Ge in #227, (111) intrinsic stacking fault, electron concentration 2×10²⁰ cm⁻³ | r2SCAN | expansion normal to the fault plane: 0.026 Å
GaN in P63mc, inversion domain boundary of the type IDB* on (10-10) | r2SCAN | expansion normal to the fault plane: 0.044 Å
AlN in #186, (11-20) IDB* | r2SCAN | expansion normal to the fault plane: 0.035 Å
ZnO in #186, intrinsic I_1 fault on the (0001) plane, compressed by 3% perpendicular to the plane, with the work term for that constant stress included | r2SCAN | expansion normal to the fault plane: 0.016 Å | electron potential-energy step across the fault, towards the cation face: -0.115 eV
Rh in Fm-3m, coherent twin boundary on (111), under 3% tensile strain along the plane's normal, counting the work against that constant stress | r2SCAN (remark: rough) | expansion normal to the fault plane: 0.01 Å
I2 stacking fault on (0001) in a random wurtzite Ga0.917B0.083N alloy, segregation not included | r2SCAN (remark: one plane may not have kept its fault) | fault-normal expansion: 0.016 Å
Au in #225, (111) intrinsic stacking fault, stretched by 3% perpendicular to the plane, with the work term for that constant stress included | r2SCAN (remark: rough) | expansion normal to the fault plane: 0.03 Å
GaAs in F-43m, intrinsic stacking fault on (111), with 10×10²⁰ free holes per cm³ | r2SCAN | expansion normal to the fault plane: 0.039 Å
I2 stacking fault on (0001) in a random wurtzite Ga0.917Sc0.083N alloy, segregation not included | r2SCAN | fault-normal expansion: 0.028 Å
(111) intrinsic SF in a zincblende In0.25Ga0.75P mixed crystal with randomly distributed alloy atoms, segregation not included | r2SCAN | fault-normal expansion: 0.028 Å
BN in #216, four-layer hexagonal inclusion on (111), for the two interfaces together | r2SCAN | expansion normal to the fault plane: 0.075 Å | electron potential-energy step across the fault, towards the cation face: 0.168 eV
ZnTe in #216, (110) antiphase boundary, at +2% equibiaxial in-plane strain, after lateral sliding from ideal registry | r2SCAN | expansion normal to the fault plane: 0.138 Å
C in #227, (111) intrinsic stacking fault, stretched by 3% perpendicular to the plane, with the work term for that constant stress included | r2SCAN | expansion normal to the fault plane: 0.05 Å
Al3Sc in Pm-3m, coherent twin boundary on (111), under 3% compressive strain along the plane's normal, counting the work against that constant stress | r2SCAN (remark: rough) | expansion normal to the fault plane: -0.05 Å
PbS in #225, coherent (111) twin boundary with anions at the boundary plane | r2SCAN | expansion normal to the fault plane: 0.167 Å
Y in #194, coherent twin boundary with (10-12) as the twin plane | r2SCAN (remark: rough) | expansion normal to the fault plane: -0.08 Å
Cu3Au in #221, extrinsic superlattice stacking fault on (111), displacement vector 1/3[-1-12] on each of two successive planes | r2SCAN (remark: rough) | expansion normal to the fault plane: 0.01 Å
Os in #194, embedded four-layer slab with cubic stacking on (0001), for the two interfaces together | r2SCAN (remark: rough) | expansion normal to the fault plane: 0.17 Å
I2 stacking fault on (0001) in a random wurtzite Ga0.5Al0.5N alloy, segregation not included | r2SCAN | fault-normal expansion: 0.027 Å
GaP in #186, (10-10) inversion domain boundary with the Holt structure, translated along the interface relative to the ideal geometry | r2SCAN | expansion normal to the fault plane: 0.038 Å
Ti in P63/mmc, I1 stacking fault on (0001), under 2% compressive biaxial strain in the plane | r2SCAN (remark: rough) | expansion normal to the fault plane: 0.04 Å